First-principles data

Calculations on the pre-reactive complex for the protonolysis reaction MoO2Br2 + CH3SH → MoO2(CH3S)Br + HBr in the gas phase (spin singlet) with ωB97X-D3(BJ) yield a Mo-Br distance (bond that the reaction breaks) of 2.48 Å, a Mo-Br Mayer bond order (bond that the reaction breaks) of 0.90, a H-S distance (bond that the reaction breaks) of 1.34 Å, a H-S Mayer bond order (bond that the reaction breaks) of 0.94, a Mo-S distance (bond that the reaction forms) of 2.61 Å and a Mo-S Mayer bond order (bond that the reaction forms) of 0.55.

With ωB97X-D3(BJ), we obtain for the gas-phase abstraction reaction of MoBr4 with SiCl3 to give MoBr3 and SiBrCl3 a Mo-Br distance (reacting bond in the first reactant) of 2.36 Å, a Mo-Br Mayer bond order (reacting bond in the first reactant) of 1.17 and a Hirshfeld charge on the Mo in the first reactant of 0.49 e.